First-principles data

monoclinic Mg$_{5}$ZnS$_{2}$Te$_{4}$ (Cm, no. 8) by r²SCAN+rVV10 -> E$_{form}$ -1.11 eV/atom
Ti4PdPt3Ge4 (P-43m) by AM05 -> E$_{form}$ -0.82 eV/atom
trigonal Pt$_{2}$Cd$_{3}$ (P-3m1, no. 164) by PET-OMat-S (machine-learned potential) -> E$_{form}$ -0.26 eV/atom
orthorhombic TiIrSi$_{2}$ (Pmn2$_{1}$, no. 31) by PBEsol -> E$_{form}$ -0.66 eV/atom
Ti2TaAl3 (Cmmm) by PET-MAD-S 1.6 (machine-learned potential) -> E$_{form}$ -0.39 eV/atom
trigonal ZrWSSe$_{3}$ (P3m1, no. 156) by TM (remark: doubtful: it includes the strain energy of another functional's geometry) -> E$_{form}$ -0.93 eV/atom
tetragonal ordered ZnSn$_{0.5}$Ge$_{0.5}$As$_{2}$ (I-4, no. 82) by SevenNet-l3i5 (machine-learned potential) -> E$_{form}$ -0.18 eV/atom
tetragonal Ta$_{2}$W$_{2}$Nb (I4mm, no. 107) by optB86b-vdW -> E$_{form}$ -0.08 eV/atom